- Nb5Ru6Pt (space group Immm): PBEsol bulk modulus 261 GPa
- Ga2PAs (space group P1), Al substituting for Ga (site 3 of 4), under +2% of biaxial strain in the (010) plane ({110} on the underlying cubic axes), 1 in 16: PBEsol+D3 (remark: doubtful: it includes the strain energy of another functional's geometry) substitution energy -0.28 eV
- ordered Mg0.6Hg0.4Se (space group I-4m2): r2SCAN+rVV10 volume 27.2 Å³ per atom
- Cu4Ni2SiGeO10 (space group Cm): HSE06 largest spin moment on one atom 1.735 μB
- Zn3CdSTe3 (space group R3m): SCAN (remark: doubtful: it includes the strain energy of another functional's geometry) formation energy -0.53 eV per atom
- HfZrCu6 (space group Pmm2), neutral Cu vacancy (site 4 of 4), 32-atom cell: HSEsol density of states within about 0.4 eV of the Fermi level 0.413 states/eV per atom
- RhPtNi2 (space group I-4m2): MACE-MPA-0 (machine-learned potential) formation energy -0.03 eV per atom
- sodalite-type Cd4Al6O12Te, Pb atom occupying an Al lattice site, site fraction 1/12: r²SCAN lattice constant a 9.064 Å, mean distance from the doped site to its 4 nearest neighbours 2.160 Å, change in volume per atom 2.932 %
- La2WO6 (space group Pmn2_1), (010) facet, d_slab = 8.8 Å: BLYP (remark: doubtful: it includes the strain energy of another functional's geometry) surface energy 0.47 J/m²
- KTaO3 (space group C2/m), Zr atom occupying a Ta lattice site, site fraction 1/6: PBEsol calculated widest gap near the Fermi level 3.463 eV, calculated gap between filled and empty levels 0.418 eV [measured: KTaO3 (Pm-3m): band gap = 3.5 eV (n-type)]
- CoNbGe2 (space group P4/nmm), (100) facet, d_slab = 5.5 Å: r²SCAN density of states within about 0.2 eV of the Fermi level 0.669 states/eV per atom
- WRuO4 (space group Cmmm), (100) facet, d_slab = 6.8 Å: r²SCAN mean distance to the nearest neighbour 1.896 Å, distance between the film's outermost nuclei 6.688 Å, shortest distance between two atoms 1.784 Å
- CuBC4N4 (space group P-43m), Al atom occupying a N lattice site, site fraction 1/16: r2SCAN+rVV10 net spin moment of the cell 2 μB, largest spin moment on one atom 0.777 μB
- Sc3PdAg3O8 (space group C2/m): HSE06 calculated widest gap near the Fermi level 2.212 eV, calculated gap between filled and empty levels 2.212 eV
- CsIBr2 (space group R-3m): DSH calculated band gap 4.03 eV
- ordered Rb0.5K0.5C (space group Pnma): r²SCAN formation energy 0.09 eV per atom
- Fe4Co4PtNi (space group Amm2): HSE06 calculated band gap 0.00 eV
- InGa4As2Sb3 (space group I-4m2), (100) facet, d_slab = 4.3 Å: PBEsol surface energy 0.46 J/m²
- Ca2LaCu (space group P4mm), (110) facet, d_slab = 5.1 Å: r²SCAN calculated band gap 0.00 eV
- Y8SiSe3S4 (space group R-3m), neutral interstitial Y, supercell of 32 atoms: r2SCAN+D3(BJ)-ATM density of states within about 0.4 eV of the Fermi level 0.413 states/eV per atom
- Mg3FeAl9Si5 (space group P-62m), Cd atom occupying an Al lattice site (3-fold site), site fraction 1/18: HSE06 (remark: doubtful: it includes the strain energy of another functional's geometry) substitution energy 0.96 eV
- RhPd3 (space group I4/mmm): HSE12s net magnetic moment 0.72 μB per atom
- MgGaAs (space group C2), (100) facet, d_slab = 3.7 Å: PBEsol ionization potential 4.52 eV
- AgCuAl2Te4 (space group I-42m), (100) facet, d_slab = 12.1 Å: PBEsol surface energy 0.79 J/m²
- Al3B5N5P3 (space group Cm), nanosheet, number of layers: 2: PET-MAD-S 1.6+D3(BJ) (machine-learned potential) cleavage energy 0.33 J/m²
- TiBi2 (space group Fddd), (010) surface, 10.1 Å film: HISS calculated band gap 0.00 eV
- In3GaAl2P6 (space group Cm), neutral P-on-Al antisite (site 2 of 2), pure-element reservoirs, 36-atom supercell: HSE06 (remark: doubtful: it includes the strain energy of another functional's geometry) formation energy 3.47 eV
- ordered PbS0.125Te0.875 (space group P-1), neutral Te vacancy (site 4 of 4), pure-element reservoirs, 32-atom supercell: r2SCAN+SOC (remark: doubtful: it includes the strain energy of another functional's geometry) formation energy 1.92 eV
- Mg6AgAl (space group I4/mmm), (100) facet, d_slab = 8.9 Å: r²SCAN work function 3.77 eV
- CuZn2GaTe4 (space group I-42m), Sb atom occupying a Te lattice site, site fraction 1/16: r2SCAN+D3(BJ)+SOC (remark: doubtful: it includes the strain energy of another functional's geometry) substitution energy 1.11 eV
- Mn2VGeN (space group I4/mcm): PBEsol volume 10.8 Å³ per atom
- Pt2Ag3 (space group R-3m), (10-11) facet, d_slab = 9.6 Å: HSE12s calculated band gap 0.00 eV